Crystal, Symmetry, System, Theory, Average Fermi velocity [×10⁵ m/s]
Mo3Ni2N, P4132, r2SCAN structure, r²SCAN with spin–orbit coupling, 1.88
Hf2PdSb3, P-4m2, r2SCAN structure, r²SCAN with spin–orbit coupling, 6.25